Computed values

crystal, symmetry, functional, net moment [μB per atom]
cubic KClO4, -, r²SCAN, 0.00
Cs3MoF6, P-31m, GGA-PBE, 0.30
ThOsO4F4, "F-43m, cubic", r2SCAN+rVV10, 0.00
CoInF3, Pm-3m, r2SCAN+U, 0.00
Eu2YBe2Si4, "P-3m1, trigonal", r²SCAN, 1.60
Cs2ThCl6, "Fm-3m, cubic", r²SCAN, 0.00
ZnSc2Se4, Fd-3m, HSE06+D3, 0.00
EuAu2Al2, I4/mmm, r²SCAN, 0.00